Calculated properties

P6₃mc phase of InN with 2.78% of its nitrogen atoms replaced by selenium (8.9×10²⁰ cm⁻³), periodic array of neutral dopants, at the undoped r2SCAN lattice / r2SCAN (remark: not checked against measurements) / shift of the Fermi level relative to the conduction band edge due to spin-orbit coupling (rigid-band undoped host, same electron count): -0.002 eV
2H-CdS (P6₃mc) with I substituting for 1.39% of the S, 2.8×10²⁰ cm⁻³, periodic array of neutral dopants, at the undoped r2SCAN+rVV10 lattice / r2SCAN (remark: not checked against measurements) / shift of the Fermi level relative to the conduction band edge due to spin-orbit coupling (rigid-band undoped host, same electron count): -0.001 eV
F-43m AlP containing 3.8×10²⁰ cm⁻³ of Se_P defects (1.56% of P sites), periodic array of neutral dopants, at the undoped r2SCAN lattice / r2SCAN (remark: not checked against measurements) / shift of the Fermi level relative to the conduction band edge due to spin-orbit coupling (rigid-band undoped host, same electron count): 0.000 eV
F-43m GaSb containing 5.5×10²⁰ cm⁻³ of C_Sb defects (3.12% of Sb sites), periodic array of neutral dopants, at the undoped r2SCAN+rVV10 lattice / r2SCAN (remark: not checked against measurements) / change in Fermi level penetration into the valence band caused by the spin–orbit interaction (undoped host, rigid-band model, matched hole concentration): 0.173 eV
Si3Ge (P-4m2) doped with arsenic to 1.9×10²⁰ cm⁻³ (0.521% of the silicon sites), ordered alloy, periodic array of neutral dopants, site beside 2 Si and 2 Ge, at the undoped r2SCAN lattice, site symmetry mm2 / r2SCAN (remark: not checked against measurements; another form is close in energy, and other methods may prefer it) / shift of the Fermi level relative to the conduction band edge due to spin-orbit coupling (rigid-band undoped host, same electron count): 0.000 eV
ZnO (P63mc) with V on 2.78% of the Zn sites (1.2×10²¹ cm⁻³), periodic array of neutral dopants, at the undoped r2SCAN lattice / r2SCAN (remark: not checked against measurements) / shift of the Fermi level relative to the conduction band edge due to spin-orbit coupling (rigid-band undoped host, same electron count): 0.001 eV
CdTe (F-43m) with Al on 3.12% of the Cd sites (4.5×10²⁰ cm⁻³), periodic array of neutral dopants, at the undoped r2SCAN+rVV10 lattice / r2SCAN (remark: not checked against measurements) / shift of the Fermi level relative to the conduction band edge due to spin-orbit coupling (rigid-band undoped host, same electron count): 0.006 eV
AlAs (F-43m) with Se on 3.12% of the As sites (6.8×10²⁰ cm⁻³), periodic array of neutral dopants, at the undoped r2SCAN lattice / r2SCAN (remark: not checked against measurements) / shift of the Fermi level relative to the conduction band edge due to spin-orbit coupling (rigid-band undoped host, same electron count): 0.000 eV
P42/mnm phase of SnO2 containing 1.7×10²¹ iodine atoms per cm³ in place of 3.12% of its oxygen atoms, periodic array of neutral dopants, at the undoped r2SCAN lattice, site symmetry m / r2SCAN (remark: not checked against measurements; the host is distorted throughout the cell; another form is close in energy, and other methods may prefer it) / shift of the Fermi level relative to the conduction band edge due to spin-orbit coupling (rigid-band undoped host, same electron count): -0.001 eV
In2O3 (Ia-3) with Cl on 1.04% of the O sites (4.8×10²⁰ cm⁻³), periodic array of neutral dopants, at the undoped r2SCAN lattice / r2SCAN (remark: not checked against measurements) / shift of the Fermi level relative to the conduction band edge due to spin-orbit coupling (rigid-band undoped host, same electron count): -0.001 eV
F-43m GaP containing 7.7×10²⁰ cm⁻³ of Mg_Ga defects (3.12% of Ga sites), periodic array of neutral dopants, at the undoped r2SCAN lattice / r2SCAN (remark: not checked against measurements) / change in Fermi level penetration into the valence band caused by the spin–orbit interaction (undoped host, rigid-band model, matched hole concentration): 0.026 eV
MgZnO2 in space group Pmc2₁ with 1.56% F substitution on the O sublattice, 6.6×10²⁰ cm⁻³, ordered alloy, periodic array of neutral dopants, site beside 2 Mg and 2 Zn, at the undoped r2SCAN lattice, site symmetry m / r2SCAN (remark: not checked against measurements; another form is close in energy, and other methods may prefer it) / shift of the Fermi level relative to the conduction band edge due to spin-orbit coupling (rigid-band undoped host, same electron count): 0.000 eV